DFT results

## SrHfSi3O9 [P-6c2], Gd on Sr's site
r²SCAN with HSE06 band edges results
remark: 4f levels left out
transition level below conduction band (+1/0): 1.34 eV

## 27R-SiC [#160], Si vacancy defect (Vac_Si), site 3a: 0 0 0.44
r²SCAN with HSE06 band edges results
transition level below conduction band (+2/+1): 1.59 eV

## Rb3Tl2I5 [#12], Tl interstitial (Tl_i)
r²SCAN+rVV10 with HSE06 band edges results
transition level below conduction band (0/-1): 0.76 eV

## N-Nb2O5 [C2/m], O vacancy, site 4i at 0.3 0 0.78
r²SCAN with HSE06 band edges results
remark: further charges may be stable; By its imaginary polar vibration the perfect crystal would distort at 0 K, and these numbers are for the undistorted form
transition level below conduction band (+2/+1): 0.65 eV

## InNbO4 [#13], Cl replacing O (Cl_O), 4g site at (0.24, 0.12, 0.6)
r²SCAN with HSE06 band edges results
transition level below conduction band (+1/0): 0.79 eV

## AgBiCr2O8 [#82], Cr interstitial (Cr_i)
r²SCAN with HSE06 band edges results
remark: further charges may be stable; By its imaginary polar vibration the perfect crystal would distort at 0 K, and these numbers are for the undistorted form
transition level below conduction band (+1/0): 0.65 eV

## melt-quenched amorphous TiO2, Ge replacing Ti (Ge_Ti), arithmetic mean over sites
HSE06 results
remark: this method failed its lab check; a learned potential made the glass; the carrier often lies away from the defect
transition level below conduction band (-1/-2): 0.49 eV

## ScVO2(SeO3)2 [#14], Cr replacing Sc (Cr_Sc)
r²SCAN with HSE06 band edges results
transition level below conduction band (0/-1): 0.72 eV

## ScWN3 [#11], W vacancy defect (Vac_W)
r²SCAN with HSE06 band edges results
remark: further charges may be stable
transition level below conduction band (0/-1): 0.40 eV

## high-temperature Y(BH4)3, Y interstitial (Y_i)
r²SCAN with HSE06 band edges results
remark: further charges may be stable
transition level below conduction band (+1/0): 1.09 eV

## HfSiO4 [#141], Ta replacing Si (Ta_Si)
r²SCAN with HSE06 band edges results
remark: further charges may be stable
transition level below conduction band (-2/-3): 0.45 eV

## C32H28F6N8O4Zn [P-1], Cl on F's site, site 2i at 0.5 1.0 0.66
r²SCAN+rVV10 with HSE06 band edges results
transition level below conduction band (-1/-2): 0.35 eV

## AgMoSbO6 [#163], O vacancy defect (Vac_O)
DD-RSH-CAM results
remark: further charges may be stable; The perfect crystal gains by a distortion that a defect or a carrier set off in another calculation, so it is probably unstable at 0 K, and these numbers are for the undistorted form
transition level below conduction band (+2/+1): 0.86 eV

## Ba2SrWO6 [#148], O vacancy defect (Vac_O)
DD-RSH-CAM results
remark: further charges may be stable
transition level below conduction band (+1/0): 0.80 eV

## AuAsO4 [#15], Cr replacing As (Cr_As)
HSE06 results
transition level below conduction band (0/-1): 0.22 eV

## α-Zn2V2O7, vanadium on the Zn site
r²SCAN with HSE06 band edges results
transition level below conduction band (+1/0): 0.81 eV

## La6WO12 [#148], W interstitial (W_i)
HSE06 results
remark: further charges may be stable
transition level below conduction band (+1/0): 0.74 eV

## high-temperature BaSiO3, Fe replacing Si (Fe_Si)
r²SCAN with HSE06 band edges results
transition level below conduction band (-2/-3): 0.19 eV

## Ca2LaNbO6 [#146], La on the Ca site (La_Ca), site 3a: 0 0 0
r²SCAN with HSE06 band edges results
remark: further charges may be stable
transition level below conduction band (+1/0): 0.71 eV

## MgAl2TiO6 [#146], Ti on the Al site (Ti_Al), site 3a: 0 0 0.21
DD-RSH-CAM results
transition level below conduction band (+1/0): 2.00 eV

## Mg2Ti3O8 [#186], Nb replacing Ti (Nb_Ti)
DD-RSH-CAM results
remark: further charges may be stable
transition level below conduction band (+1/0): 1.21 eV

## double perovskite Ba2TmNbO6, La replacing Ba (La_Ba)
r²SCAN with HSE06 band edges results
remark: further charges may be stable; 4f levels left out
transition level below conduction band (+1/0): 0.39 eV

## B6As [#166], As vacancy defect (Vac_As)
r²SCAN with HSE06 band edges results
remark: further charges may be stable
transition level below conduction band (0/-1): 0.85 eV
transition level below conduction band (-1/-2): 0.33 eV

## Sr2GaNbO6 [I4/m], Pr on Sr's site
r²SCAN with HSE06 band edges results
remark: further charges may be stable; 4f levels left out
transition level below conduction band (+1/0): 0.64 eV

## La4Zr3O12 [#1], Nb replacing Zr (Nb_Zr), site 1a: 0.72 0.41 0.88
HSE06 results
transition level below conduction band (-2/-3): 0.50 eV

## tetragonal SrHfO3 [#140], Hf on the Sr site (Hf_Sr)
r²SCAN with HSE06 band edges results
remark: The perfect crystal gains by a distortion that a defect or a carrier set off in another calculation, so it is probably unstable at 0 K, and these numbers are for the undistorted form
transition level below conduction band (-1/-2): 0.24 eV

## KLi4NbO5 [#2], Ba replacing K (Ba_K)
r²SCAN with HSE06 band edges results
remark: further charges may be stable
transition level below conduction band (+1/0): 0.74 eV

## Li7NbO6 [#146], Cl replacing O (Cl_O), 9b site (0.05, 0.35, 0.93)
r²SCAN with HSE06 band edges results
remark: further charges may be stable; The perfect crystal gains by a distortion that a defect or a carrier set off in another calculation, so it is probably unstable at 0 K, and these numbers are for the undistorted form
transition level below conduction band (+1/0): 0.77 eV

## cubic Hf3N4 [I-43d], V on Hf's site
r²SCAN with HSE06 band edges results
transition level below conduction band (-1/-2): 0.12 eV

## LuTaO4 [I41/a], Ta on Lu's site
r²SCAN with HSE06 band edges results
remark: further charges may be stable
transition level below conduction band (+2/+1): 1.56 eV

## WMoS4 [Amm2], Ni on W's site
HSE06 results
transition level below conduction band (-1/-2): 0.48 eV

## LiNb3O8 [#63], W replacing Nb (W_Nb), Wyckoff site 8f, x = 0, y = 0.13, z = 0.56
r²SCAN with HSE06 band edges results
remark: further charges may be stable
transition level below conduction band (+1/0): 0.60 eV